Computed values

We ran HSE06 ΔSCF on r²SCAN+rVV10 geometries on a surface Zn atom (bonded to 2 S, and to 2 Cl of the adsorbate; 0.3 Å below the adsorbate-free surface's top heavy atom) beside reacted SiCl4 (split into Cl3Si (on S and Zn) and Cl (on Zn)) on bare zinc-blende ZnS(110) (adsorption density 0.82 nm⁻²) (remark: its lab check passed, but had no case like this; other products may be lower) and found that its core-level Zn 2p3/2 binding-energy shift (relative to the substrate's own line) is 0.50 eV. We ran HSE06 ΔSCF on r²SCAN+rVV10 geometries on a surface Zn atom (bonded to 2 O and F, and to F of the adsorbate; 2.6 Å below the adsorbate-free surface's top heavy atom) beside reacted MoF6 (split into F5MoO (with O from the slab, on Zn) and F (on Zn)) on fluorinated ZnO(10-10) surface of wurtzite, 11.9 F per nm² (adsorption density 0.75 nm⁻²) (remark: its lab check passed, but had no case like this; the surface is metastable, as it has a lower form; other products may be lower) and found that its core-level Zn 2p3/2 binding-energy shift (relative to the substrate's own line) is 0.66 eV. When a Zn atom (in C2H5Zn; bonded to C, and to 3 O of the surface) of the adsorbed product of the step O-H* + ZnEt2 → O-ZnEt* + C2H6 on hydroxylated monoclinic HfO2(-111) slab carrying 2.3 terminal OH groups, 2.3 bridging OH groups and 2.3 H2O molecules per square nanometer of surface (adsorption density 0.76 nm⁻²) is calculated with PBEsol ΔSCF on r²SCAN+rVV10 geometries (remark: not checked against measurements; the product may have lower forms), the core-level Zn 2p3/2 binding-energy shift (relative to Zn bonded to 2 C in gaseous ZnEt2) is -2.24 eV.